Calculated properties

We ran DFT-r2SCAN on an O vacancy near the interface of amorphous HfO2 on amorphous InGaZnO4 (4.0 Å into the amorphous InGaZnO4 from interface 1, at a site bonded to 3 Ga) (remark: one site in one model; a metastable level in HSE06; the glass itself may hold the carrier; not converged with the cell's size; the same calculation in HSE06 missed its lab check) and found that its +1/0 CTL referenced to the VBM of amorphous InGaZnO4 is 1.39 eV.
When a single gas-phase pair of neutral Be and Fe atoms (lowest electronic state found, classical scattering by the repulsive part of the potential, Be striking Fe at rest, by laboratory energy) is calculated with scalar-relativistic r2SCAN (remark: not checked against measurements), the cross-section for nuclear stopping at an energy of 116 eV is 45.2 eV Å², the cross-section for nuclear stopping at an energy of 348 eV is 73.2 eV Å², the cross-section for nuclear stopping at an energy of 1161 eV is 102 eV Å² and the cross-section for nuclear stopping at an energy of 3484 eV is 121 eV Å².
We ran DFT-r2SCAN on Pt migration by the vacancy mechanism in fluorite-type CoSi2 [Fm-3m] (path: the lowest for long-range travel, on Co's site, paired with a vacancy of Co) (remark: not checked against measurements) and found that its migration energy barrier is 2.97 eV.
When AgCsCl3 [I4/mmm, tetragonal] (r2SCAN structure) is calculated with PBEsol + Boltzmann transport with a constant mean free path (remark: the same calculation in r2SCAN missed its lab check; without dispersion, so weakly bound layers or chains may lie too far apart; the mean Hall coefficient's sign depends on the scattering that is assumed; so anisotropic that a polycrystal's value can lie far from the mean), the weak-field ordinary Hall coefficient at 295 K with the magnetic field along the a axis is 21.2 ×10⁻¹⁰ m³/C, the ordinary part of the weak-field Hall coefficient at 295 K for H//c (RH < 0 if electron-like) is -52.8 ×10⁻¹⁰ m³/C and the directional mean of the ordinary Hall coefficient for ωcτ ≪ 1 at 295 K (RH < 0 for electrons) is -3.45 ×10⁻¹⁰ m³/C.
When an O atom (bonded to 1 Ga and 2 Zn; 3.80 Å from the defect) at an O vacancy holding two H (charge +2; as one H on metal and a hydroxyl; the missing O was bonded to 2 In and 1 Ga; nearest metals Ga at 1.7 Å, In at 2.0 Å, In at 2.4 Å, Ga at 3.3 Å and Zn at 3.8 Å) in low-density amorphous InGaZnO4 (4.75 g/cm³) is calculated with LAK on r2SCAN geometries (remark: such values missed their lab check; a learned potential made the glass; the sign means little, as η is near 1), the NQCC C_Q for ¹⁷O is -3.68 MHz.
We ran DD-RSH-CAM on lithium substituting for aluminum in CuAu-I Ga0.5Al0.5As (an ordered alloy) and found that its dNN(Li–As) at q = 0 is 2.38 Å, its Li off-site displacement, q = 0 is 0.02 Å, its dNN(Li–As) at q = -1 is 2.41 Å, its Li off-site displacement, q = -1 is 0.00 Å, its dNN(Li–As) at q = -2 is 2.41 Å and its Li off-site displacement, q = -2 is 0.02 Å.
When *Ta(NH)F3 → *Ta(HF)NF2 on ε-TaN(10-11) (N-terminated) is calculated with rev-vdW-DF2 (remark: this method missed its lab check; a lower path, on which other bonds change too, may exist; the barrier may be too low, as DFT didn't follow the whole path; a much lower path may exist), the transition-state energy relative to the adsorbed reactant is 2.40 eV.
We ran RPBE ΔSCF on r2SCAN+rVV10 geometries on a Br atom (bonded to H, and to Ni of the surface) of intact adsorbed HBr on pristine (010) facet of Pnma NiSi (smallest lattice constant b) (coverage 0.89 per nm²) (remark: its lab check passed, but had no case like this; the thin slab distorts; the surface is metastable, as it has a lower form; at best metastable, as a reacted form is lower) and found that its binding energy Eb of the bromine 3d5/2 level with respect to the Fermi energy after calibration to one experimental line is 70.69 eV.
When pseudomorphic W on bare TiN(111), ending in Ti (3 monolayers) is calculated with r2SCAN+rVV10 (remark: the slab's magnetism may be an artefact), the electronic work function (EWF) is 4.62 eV, the shortest bond from the contact layer to a substrate Ti atom is 2.73 Å, the net Bader charge per atom of the first layer is -0.53 e, the magnitude of the topmost atomic layer's Hirshfeld magnetic moment per atom (spin only) is 0.00 μ_B and the d-band centre of the outermost atomic layer, referenced to the Fermi energy is 0.10 eV.
We ran transition-state theory on r2SCAN+rVV10 on the reaction Ru(tmm)(CO)3 → Ru(tmm)(CO)2* + CO (Ru(tmm)(CO)3 = tricarbonyl(trimethylenemethane)ruthenium) at a full inhibitor layer of 1,2,4-triazole (bound by triazole + NH2* → C2H2N3* + NH3; 3.4 per nm²), less one molecule per cell, on non-crystalline Si3N4 with 4.3 surface NH2 and 4.3 surface NH per square nanometer (1.16 nm² cell, gas at 10 Pa) (remark: not checked against measurements; its edge-sharing tetrahedra may be unusually reactive; one patch of a glass that a learned potential made; the slab has a lower form; with estimated vibrations) and found that its log10(A / s⁻¹) for the reaction from the adsorbed state at 250 °C is 13.5 and its log10 of the first-order rate constant for reaction of the adsorbed species, in s⁻¹, at 250 °C is -6.0.
We ran r2SCAN-D4//ωB97X-D3(BJ) on the gas-phase dissociative ionization e⁻ + RhF(CO)3 → RhF(CO)2 + CO⁺ + 2 e⁻ (remark: not checked against measurements) and found that its reaction threshold energy from thermochemistry at 0 K is 15.17 eV.
When a rearranged form of bare β-Ga2O3(010), after replacing 10.2 O per nm² by S (1.37 nm² cell) is calculated with r2SCAN+rVV10 (remark: a rebuilt layer, which a real surface needn't reach; from a provisional projection), the initial mean ICOHP of intact Ga–O backbonds, surface Ga later bonded to 1 added S is -5.05 eV and the avg. ICOHP (Ga–O back bonds, intact), after modification, surface Ga bound to 1 added S is -5.07 eV.